Simulation summary

Q: What does r2SCAN+rVV10 give for ZnLa$_2$Se$_4$ (Fd$\bar{3}$m, No. 227)?
A: The bulk modulus B is 55 GPa.